Calculated properties

Q: What does PET-OMat-S (machine-learned potential) give for CuFeSb in No. 129?
A: The volume per atom is 16 Å^3/atom.

Q: What does AM05 give for Na$_6$AsPS$_8$ in No. 6?
A: The volume per atom is 27 Å^3/atom.